Calculated properties

1. Si, N_Si–Ge_Si complex, charge 0, spin 1/2, about C3v symmetry, nucleus: Si with 4 Si at 2.34 to 2.36 Å, 3.84 Å from the atom with the most spin, mean of 6 alike: r2SCAN on HSE06 geometries (remark: sensitive to the k-mesh) local spin population from Voronoi analysis 0.003 electrons
2. 4H-SiC, V_C–B_C complex, 4H polytype, charge 0, spin 1/2, on the quasi-cubic site of C and the quasi-cubic site of C, about C1 symmetry, nucleus: Si with 3 C at 1.85 to 1.91 Å, with the most spin: DD-PBE0 on HSE06 geometries local spin population from Voronoi analysis 0.203 electrons
3. beta-Si3N4, H_i–C_N complex, charge -1, spin 1/2, on the N site with 3 Si at a mean 1.74 Å, about Cs symmetry, nucleus: C with 1 H at 1.11 Å and 3 Si at 1.82 Å, part of the defect, 3.66 Å from the atom with the most spin: r2SCAN on HSE06 geometries (remark: this charge is never the stable one) local spin population from Voronoi analysis 0.017 electrons
4. alpha-quartz SiO2 (P3221), interstitial Ag, charge +2, spin 1/2, about C2 symmetry, nucleus: Si with 4 O at 1.57 to 1.69 Å, 2.88 Å from the atom with the most spin, mean of 2 alike: r2SCAN on HSE06 geometries local spin population from Voronoi analysis -0.003 electrons
5. monoclinic HfO2 (#14), Cu_Hf, charge -1, spin 1, about C1 symmetry, nucleus: Cu with 6 O at 1.92 to 2.31 Å, part of the defect and with the most spin: r2SCAN on HSE06 geometries (remark: the ground state is unsure) local spin population from Voronoi analysis 0.976 electrons